{"formula": "2H-WSe2 (P63/mmc) with Ge on 2.08% of the Se sites (6.7×10²⁰ cm⁻³)", "case": "bulk layered crystal, periodic array of neutral dopants, at the undoped r2SCAN+rVV10 lattice, no spin-orbit coupling", "xc": "TASK on r²SCAN+rVV10 geometries", "remark": "not checked against measurements", "Ec(0.25 of K→H) − E_CBM in the undoped host [eV]": 0.097, "doped-minus-undoped energy of the conduction valley at 0.25 of the way from K to H relative to the conduction band edge [eV]": -0.004, "K valley depth below the valence band maximum (undoped host) [eV]": 0.222}
{"formula": "2H-MoSe₂ (P63/mmc) with a substitutional Zr_Mo density of 6.7×10²⁰ cm⁻³ (4.17% of the Mo sublattice)", "case": "bulk layered crystal, periodic array of neutral dopants, at the undoped r2SCAN+rVV10 lattice, no spin-orbit coupling", "xc": "r²SCAN on r²SCAN+rVV10 geometries", "remark": "not checked against measurements", "Ec(0.25 of K→H) − E_CBM in the undoped host [eV]": 0.179, "doped-minus-undoped energy of the conduction valley at 0.25 of the way from K to H relative to the conduction band edge [eV]": 0.012, "K valley depth below the valence band maximum (undoped host) [eV]": 0.323, "shift on doping of the K hole-valley depth below the valence band maximum [eV]": -0.079}
{"formula": "2H-WS₂ (P63/mmc) with a substitutional Tc_W density of 7.7×10²⁰ cm⁻³ (4.17% of the W sublattice)", "case": "bulk layered crystal, periodic array of neutral dopants, at the undoped r2SCAN+rVV10 lattice, site symmetry mm2, no spin-orbit coupling", "xc": "r²SCAN on r²SCAN+rVV10 geometries", "remark": "not checked against measurements; another form is close in energy, and other methods may prefer it", "Ec(0.25 of K→H) − E_CBM in the undoped host [eV]": 0.169}
{"formula": "2H-WS2 (P63/mmc) with Hf on 4.17% of the W sites (7.7×10²⁰ cm⁻³)", "case": "bulk layered crystal, periodic array of neutral dopants, at the undoped r2SCAN+rVV10 lattice, no spin-orbit coupling", "xc": "LAK on r²SCAN+rVV10 geometries", "remark": "not checked against measurements; its carriers just fill a band of the ordered array, and might be free in a random alloy", "Ec(0.25 of K→H) − E_CBM in the undoped host [eV]": 0.163, "doped-minus-undoped energy of the conduction valley at 0.25 of the way from K to H relative to the conduction band edge [eV]": 0.022}